DFT results

vdW-DF3-opt2 run on K3ScTa2O9 in P-3m1, Zr atom occupying a Ta lattice site (Zr_Ta), 1 in 6 finished: density of states within about 0.4 eV of the Fermi level = 0.643 states/eV per atom
SOGGA run on Pd6Cu6InSn2 in C2/m finished: density of states within about 0.4 eV of the Fermi level = 0.409 states/eV per atom
r2SCAN run on Cr3GaN in R-3m, Si substituting for Ga, 1 in 7 finished: density of states within about 0.4 eV of the Fermi level = 0.910 states/eV per atom
HISS run on SrAgVTe3 in P21/m (remark: doubtful: the run may have ended in a false, metastable or unconverged electronic or spin state) finished: density of states within about 0.4 eV of the Fermi level = 0.381 states/eV per atom, spin polarisation near the Fermi level = 38.51 %, largest spin moment on one atom = 2.713 μB
r2SCAN run on ScZr4Se8 in R-3m finished: density of states within about 0.4 eV of the Fermi level = 0.418 states/eV per atom
MGGAC run on SrAl3Si in I4mm, neutral vacant Sr site (Va_Sr), 45-atom cell finished: density of states within about 0.4 eV of the Fermi level = 0.275 states/eV per atom
rMS-RPBEl run on Nb5W3 in P4/mmm finished: density of states within about 0.4 eV of the Fermi level = 0.916 states/eV per atom
PBEsol run on Hf3NbTi2C6 in C2/m finished: density of states within about 0.4 eV of the Fermi level = 0.208 states/eV per atom
rev-vdW-DF2 run on Pd3In in Pm-3m, Ta atom occupying an In lattice site (Ta_In), 1 in 8 finished: density of states within about 0.4 eV of the Fermi level = 0.636 states/eV per atom
HSE06 run on Sr2Ag4Zn3In in P-4m2, neutral Zn-on-Ag antisite (site 2 of 3), 30-atom cell finished: density of states within about 0.4 eV of the Fermi level = 0.410 states/eV per atom
r2SCAN run on Ag9ZnAl2 in P4/mmm finished: density of states within about 0.4 eV of the Fermi level = 0.279 states/eV per atom
PBEsol run on UCo2Ge2 in I4/mmm, Ni substituting for Co, 1 in 10 finished: density of states within about 0.4 eV of the Fermi level = 1.700 states/eV per atom, spin polarisation near the Fermi level = 55.28 %, net spin moment of the cell = 14.1 μB, largest spin moment on one atom = 1.589 μB